Computed values

Task: estimate the r2SCAN on r2SCAN+rVV10 geometries result for the reaction P=O + HF → P(F)-OH of one molecule with one P=O bond in borophosphosilicate glass with three B and two P to 14 Si (modelled as Si28B6P4O75) (at one 1.45 Å bond picked as typical, with the attacked P bonded to O at 1.45, O at 1.57, O at 1.57 and O at 1.58 Å, and the double bond's O to P at 1.45 Å, the 2nd of 2 such) (remark: barely checked against measurements; the glass is a bond-switching model; probably about 0.2 eV too low, to judge by coupled cluster on molecules).
Answer: transition-state energy (relative to the free gas and the empty glass) 0.45 eV and activation barrier (from the molecule's lowest state beside the bond) 1.21 eV

Task: estimate the r2SCAN with HSE06 band edges + a polaron self-interaction correction result for the point defect Cd_Zr in monoclinic zirconium(IV) oxide in P2_1/c, No. 14 (remark: a charge may not be stable; the host's gap may be too narrow; the carriers probably lie mostly on the host's atoms).
Answer: transition level above valence band (0/-1) 1.16 eV, transition level below conduction band (0/-1) 4.04 eV, transition level above valence band (-1/-2) 1.19 eV and transition level below conduction band (-1/-2) 4.02 eV

Q: What does rev-vdW-DF2 give for I/IrSi(011), Si-terminated, axes b < a < c (surface cell area 1.57 nm²)?
A: The work function (0.6 per nm²) is 5.13 eV, the mean Bader charge per adsorbate (0.6 per nm²) is -0.47 e, the work function (2.5 per nm²) is 5.26 eV, the mean Bader charge per adsorbate (2.5 per nm²) is -0.36 e, the work function (3.8 per nm²) is 5.22 eV and the mean Bader charge per adsorbate (3.8 per nm²) is -0.32 e.

Q: What does PW6B95-D3(BJ)//ωB97X-D3(BJ) give for the reactant complex of the gas-phase abstraction Ni(dmap)2 + H → Ni(CH3N(CH3)CH2CH(CH2)O)(dmap) + H2 (doublet; dmap: 1-dimethylamino-2-propoxide) (remark: not checked against measurements)?
A: The enthalpy at 298 K relative to the separated reactants is -76.2 kJ/mol.

Q: What does r2SCAN meta-GGA give for Fe replacing In at the I1 fault, (0001) plane, in indium mononitride (InN) in P6_3mc, No. 186 (charge state 0)?
A: The magnetic moment of Fe (on the site nearest the fault plane) is 3.91 μB and the magnetic moment of Fe (far from the fault) is 3.91 μB.

Q: What does r2SCAN with semicore states give for an In atom (bonded to 5 O at 2.07 to 2.19 Å) in non-crystalline In–Ga–Zn oxide with [In]:[Ga]:[Zn] = 1:1:2 (melt-quench model no. 3, without defects) (remark: such values missed their lab check, which had only other elements; a learned potential made the glass)?
A: The quadrupole coupling C_Q of ¹¹⁵In is 293 MHz.

Task: estimate the HSE06 + transition-state theory with r2SCAN prefactors result for V_O defect in amorphous In-Ga-Zn oxide, In/Ga/Zn = 1/3/2 (sample #8, 168 atoms) (remark: a learned potential made the glass; not checked against measurements).
Answer: log10 of the defect's diffusivity in cm²/s (at 100 °C, Fermi level at the conduction band minimum, with trapping at charge 0) -22.3, log10 of the defect's diffusivity in cm²/s (at 200 °C, Fermi level at the conduction band minimum, with trapping at charge 0) -17.8, log10 of the defect's diffusivity in cm²/s (at 300 °C, Fermi level at the conduction band minimum, with trapping at charge 0) -14.9 and log10 of the defect's diffusivity in cm²/s (at 400 °C, Fermi level at the conduction band minimum, with trapping at charge 0) -12.9

Q: What does r2SCAN+rVV10//rev-vdW-DF2 give for the surface step [RuO(Me-amd)]_ads → [RuO]_ads + [Me-amd]_ads on the Ru(0001) facet (Me-amd: N,N'-dimethylacetamidinate) (remark: this method puts whole depositions too far uphill)?
A: The reaction energy (each species adsorbed separately) is 0.19 eV.

Task: estimate the transition-state theory on HSE06-D3(BJ)//r2SCAN+rVV10 result for the reaction [C4H11O3Si]* + Mo(CO)6 → [C4H11O3Si]Mo(CO)5* + CO at a full inhibitor layer of butyltrihydroxysilane (bound by Si(nBu)(OH)3 + NH2* → SiC4H11O3* + NH3; 3.4 per nm²) on amorphous Si3N4 with 4.3 NH2 and 4.3 NH per 100 Å² of surface (1.16 nm² slab cell, gas phase at 10 Pa) (remark: not checked against measurements; from a constrained structure, not a true saddle; its edge-sharing tetrahedra may be unusually reactive; one patch of a glass that a learned potential made; the slab has a lower form; with estimated vibrations).
Answer: Arrhenius activation energy of the reaction from the adsorbed state (250 °C) 1.79 eV, log10 of the rate constant of the reaction from the adsorbed state in s⁻¹ (250 °C) -5.0 and log10 of the reaction probability per collision (250 °C) -17.3

Task: estimate the B2GP-PLYP-D3(BJ)//ωB97X-D3(BJ) result for the dissociative attachment of a free electron to MoBr2(CO)3 (gas phase, products MoBr(CO)3⁻ and Br) (remark: not checked against measurements; a ground state's spin is unsure).
Answer: thermochemical threshold energy at 0 K -1.09 eV

Task: estimate the scalar-relativistic PBE0 result for an isolated pair of neutral Mg and Re atoms (lowest electronic state found, relative to the separate atoms) (remark: not checked against measurements; lacks spin-orbit coupling, which matters here).
Answer: interaction energy (2.6 Å apart) 0.065 eV

Q: What does r2SCAN meta-GGA give for an O atom (bonded to 1 Ga and 3 Zn; 3.97 Å from the defect) at an O vacancy holding two H (charge 0; as two H on metals; the missing O was bonded to 2 Ga and 2 Zn; nearest metals Ga at 1.9 Å, Zn at 2.3 Å, Zn at 2.7 Å, Zn at 3.0 Å and Ga at 3.0 Å) in amorphous Ga-Zn oxide (Ga:Zn = 1:1) (remark: such values missed their lab check; a learned potential made the glass; the sign means little, as η is near 1)?
A: The quadrupole coupling C_Q of ¹⁷O is -2.73 MHz and the field-gradient asymmetry η is 0.93.

Q: What does HSE06 ΔSCF on r2SCAN geometries give for an O atom (neighbours In at 2.07 Å (which has 5 O), In at 2.09 Å (6 O), In at 2.12 Å (6 O)) in non-crystalline In–Ga–Zn oxide with [In]:[Ga]:[Zn] = 2:2:1 (melt-quench model no. 2, without defects) (remark: not checked against measurements; a learned potential made the glass)?
A: The core-level O 1s binding-energy shift (relative to its element's mean in the defect-free film) is -0.81 eV.

Task: estimate the r2SCAN+rVV10 in VASP result for H2S/ZrN(100), clean surface (0.73 intact molecules per nm²) (remark: this method missed its lab check; the program warned about an electronic state; at best metastable, as a reacted form is lower in r2SCAN+rVV10).
Answer: adsorption energy (negative if bound) -0.67 eV

Q: What does DFT (PBEsol) give for antipolar orthorhombic (Pbca) HfO2 (clamped to the polar phase's (001) plane at +3% biaxial strain, in its own lowest orientation) (remark: not checked against measurements)?
A: The energy relative to the polar Pca21 film is -26.8 meV per formula unit.

Q: What does rev-vdW-DF2 on r2SCAN+rVV10 geometries give for one Ar atom in amorphous SiOCN with 11% H (modelled as Si40O40N18C10H14) (at one cell's lowest site, centred 2.72 Å from the nearest atom of the undisturbed glass, closest contact Ar to H 2.73 Å) (remark: not checked against measurements; the glass is a bond-switching model)?
A: The solution energy (from the free gas, negative if bound) is -0.24 eV.

Task: estimate the HSE06 hybrid DFT result for wurtzite-type Ga0.75Sc0.25N with lutetium substituted on 2.08% of the cation sites (σ = 0, single SQS configuration, Ga35Sc12LuN48) (remark: not checked against measurements).
Answer: lattice constant a 3.284 Å and lattice constant c 5.209 Å

Task: estimate the harmonic transition-state theory on rev-vdW-DF2 result for the reaction CH3C(O)2CHC(CH3)O* + O* → CH3C(O)2CHC(CH2)O* + OH* on Mo(110) (remark: this method missed its lab check on barriers; the barrier may be too low, as DFT didn't follow the whole path).
Answer: log10 of the forward rate constant in s⁻¹ (200 °C, per site at unit coverages) 0.1, log10 of the forward rate constant in s⁻¹ (300 °C, per site at unit coverages) 2.3, log10 of the forward rate constant in s⁻¹ (400 °C, per site at unit coverages) 3.9 and log10 of the backward rate constant in s⁻¹ (300 °C, per site at unit coverages) 7.9

Task: estimate the r2SCAN meta-GGA result for an O atom (bonded to 3 In and 1 Zn at 2.07 to 2.36 Å) in non-crystalline In–Ga–Zn oxide with [In]:[Ga]:[Zn] = 3:1:2 (melt-quench model no. 5, without defects) (remark: such values missed their lab check; a learned potential made the glass).
Answer: quadrupole coupling C_Q of ¹⁷O -3.08 MHz and field-gradient asymmetry η 0.45

Task: estimate the ωB97M-V/SMD//B3LYP-D4 result for the first transition state in the aqueous cleavage of the Si-O bond of Si(OH)3-OSi(OH)3 (a cluster model of SiO2) by water (helped by NH4⁺) (3 further explicit waters, etchant at 1 mol/L, associative path; at this point: Si-O forms).
Answer: Si-O Wiberg bond order (bond to the leaving group) 0.69, intrinsic atomic orbital charge on the central Si 1.90 e, intrinsic atomic orbital charge on the leaving O -1.02 e and Si-O Wiberg bond order (forming bond) 0.27

Q: What does optB88-vdW//rev-vdW-DF2 give for the CH3 adlayer on the Si-terminated Mo5Si3(110) surface (surface cell area 1.01 nm²) (remark: not checked against measurements; a forced packing, past saturation)?
A: The mean adsorption energy per adsorbate (negative if bound) (11.9 per nm²) is -1.56 eV.

Task: estimate the r2SCAN meta-GGA result for an O atom (bonded to 3 In and 1 Zn; 3.45 Å from the defect) at an O vacancy (charge 0; the missing O was bonded to 1 In, 1 Ga and 2 Zn; nearest metals Ga at 1.5 Å, In at 2.0 Å, Zn at 2.1 Å, Zn at 2.8 Å and Zn at 2.9 Å) in non-crystalline In–Ga–Zn oxide with [In]:[Ga]:[Zn] = 5:1:6 (remark: such values missed their lab check; a learned potential made the glass).
Answer: quadrupole coupling C_Q of ¹⁷O 2.49 MHz and field-gradient asymmetry η 0.36

Task: estimate the r2SCAN+rVV10 result for the band of the O-H stretch of weakly hydrogen-bonded OH bonded to Si (one mode per cell) at the reacting site after the step O-H* + SiMe2(NMe2)2 → O-SiMe2(NMe2)* + HNMe2 on low-cristobalite SiO2(101) (single-silanol coverage: 4.9 nm⁻²) (cell area 1.6 nm²) (remark: such values missed their lab check in r2SCAN+rVV10; the product may have lower forms).
Answer: harmonic wavenumber 3704 cm-1 and harmonic wavenumber with D in place of H 2698 cm-1

Task: estimate the a collision-limit estimate on PBE0-D3(BJ) with Lindemann falloff result for the gas-phase reaction Nb(N(CH3)2)5 → Nb(N(CH3)2)4 + N(CH3)2 (remark: not checked against measurements).
Answer: log10 of an upper bound on the rate constant in s⁻¹ (300 °C, in 100 Pa of N2) 2.5

Task: estimate the RPBE + transition-state theory with r2SCAN vibrations result for tantalum trialuminide (Al3Ta) in I4/mmm, No. 139 (stoichiometric, D0_22 structure) (remark: the same calculation in r2SCAN missed its lab check on diffusion in compounds; a lower path may exist).
Answer: Arrhenius activation energy at 300 °C of the net-transport (not tracer) diffusivity of Al (in the basal plane) 2.38 eV, log10 of the net-transport (not tracer) diffusivity of Al in cm²/s at 100 °C (in the basal plane) -33.4, log10 of the net-transport (not tracer) diffusivity of Al in cm²/s at 300 °C (in the basal plane) -22.2 and log10 of the net-transport (not tracer) diffusivity of Al in cm²/s at 400 °C (in the basal plane) -19.1

Task: estimate the binary-encounter-Bethe (BEB) theory on Hartree-Fock orbitals with an ωB97M-V threshold result for gaseous Mn(allyl)2 (name: bis(allyl)manganese) (remark: not checked against measurements; Hartree-Fock's electronic state may differ from DFT's; a ground state's spin is unsure).
Answer: total electron-impact ionization cross section at 8 eV 0.385 Å², total electron-impact ionization cross section at 10 eV 1.12 Å², total electron-impact ionization cross section at 12 eV 2.05 Å², total electron-impact ionization cross section at 15 eV 3.68 Å², total electron-impact ionization cross section at 20 eV 7.19 Å² and total electron-impact ionization cross section at 30 eV 12.5 Å²

Task: estimate the rev-vdW-DF2//r2SCAN+rVV10 result for the half-OH, half-H terminated Si(100)-(2×1) surface (one of each per dimer, every OH on the same side of the row) with F in place of 3.4 OH per nm² (1.18 nm² surface cell) (remark: r2SCAN+rVV10 missed its lab check on level shifts).
Answer: shift of the vacuum level from the unmodified surface (against the potential deep in the slab) 1.01 eV

Task: estimate the RPBE + transition-state theory with a kT/h prefactor result for an O vacancy near the interface of amorphous Al2O3 on bixbyite In2O3(001) (1.2 Å into the amorphous Al2O3 from interface 1, total charge 0, reaction: the O vacancy + H2 → 2 H on its cations) (remark: one path at one site in one model; an end point may not be fully relaxed; not checked against measurements).
Answer: log10 of the zero-point-corrected reverse rate per second (at 125 °C) 2.5 and log10 of the zero-point-corrected reverse rate per second (at 400 °C) 7.0

Task: estimate the DFT (PBEsol) result for the band of the Al-N stretch of NH2 bonded to Al (mixed with the motion of the slab's own bonds; 2 modes per cell) at the reacting site before the step N-H* + HfCl4 → N-HfCl3* + HCl on (10-10) surface of AlN with one NH2 group bonded to each outermost aluminum and one hydrogen atom to each outermost nitrogen (cell area 0.9 nm²) (remark: not checked against measurements; rough, from few k-points).
Answer: infrared intensity (per cell, summed over both in-plane directions) 28 km/mol

Q: What does r2SCAN+rVV10 give for polar orthorhombic (Pca21) HfO2 with Al on 12.5% of the cation sites and compensating vacancies on 3.12% of the O sites, with the dopants filling adjacent cation planes in turn, normal to the polar phase's c axis (stress-free, Hf28Al4O62 cell, uniform polarization reversal with the polar and spacer layers swapping roles)?
A: The volume per cation site (at the transition state) is 32.78 Å³ and the calculated band gap (at the transition state) is 4.48 eV.

Q: What does PBEsol + Boltzmann transport with electron-phonon scattering give for lutetium monosilicide (LuSi) in Cmcm, No. 63 (lattice parameters ordered b > a > c) (remark: the same calculation in r2SCAN missed its lab check)?
A: The phonon-limited resistivity at 295 K (along a) is 48.7 μΩ cm, the phonon-limited resistivity at 295 K (along b) is 29.6 μΩ cm, the phonon-limited resistivity at 295 K (along c) is 9.14 μΩ cm, the phonon-limited resistivity at 295 K (from the conductivity's mean over directions) is 18.3 μΩ cm and the electron mean free path at 295 K, as ρλ over the phonon-limited resistivity is 9.00 nm.

Q: What does r2SCAN+rVV10 with PBEsol's Born charges and ε∞ give for Ruddlesden-Popper-type Ba3Ti2O7 ((001) film at +2% biaxial strain, space group Fmm2, the ideal Ruddlesden-Popper cell's axes a ≤ b, single domain at 0 K and fixed strain) (remark: this method missed its lab check)?
A: The lowest principal static permittivity is 23.2, the middle principal static permittivity is 24.1 and the highest principal static permittivity is 37.7.